Compound; Space group; Method; Remark; Energy of mixing ΔE_mix (reference states: Sn5CdSe6 and Sn5CdTe6, both in space group C2/m) [meV/atom]
CdSe5Sn5Te; Cm; r2SCAN; doubtful: the cells may differ in a second way, such as a distortion that only some of them made, so their differences needn't come from the stated change; 1.325